DFT results

Within r²SCAN, W replacing Ni at the coincidence interface of NiAl(110) with O-terminated α-quartz SiO$_2$(0001) (one solute per 1.74 nm² of interface, lattice-matched at 15:8 surface cells with a 30° twist, mismatch strain of 2.9% and 0.8% taken up by SiO$_2$) (remark: not checked against measurements; an idealized interface, with no sites tried inside the SiO2; the partner has distorted; the conductor would break within itself first; the fracture surfaces are metastable; the bare oxygen-rich face may have a lower form) is found to have a substitutional-solute segregation energy to the NiAl fracture surface from bulk NiAl (negative for favorable segregation) of -1.24 eV.

Within r²SCAN, Co substituting for Al at the coincidence interface of NiAl(110) with Si-terminated 3C-SiC(111) (one solute per 1.16 nm² of interface, lattice-matched at 10:14 surface cells with a 10.9° twist, mismatch strain of 1.4% and -0.6% taken up by SiC) (remark: not checked against measurements; an idealized interface, with no sites tried inside the SiC; includes a transfer of charge that parted faces wouldn't have) is found to have a FS segregation energy on the SiC side of the fracture with respect to substitutional solute in bulk NiAl (negative favors segregation) of 1.60 eV.

Within r²SCAN, W in place of Al at the NiAl(110)/Ta(110) (bcc) coincidence interface (0.70 nm² of interface per solute atom, supercell with 2:3 surface cells, rotation angle 0°, in-plane strains in Ta of 0.1% and 0.1%) (remark: not checked against measurements; an idealized interface, with no sites tried inside the Ta; the conductor would break within itself first) is found to have a substitutional-solute segregation energy to the NiAl fracture surface from bulk NiAl (negative for favorable segregation) of -0.38 eV.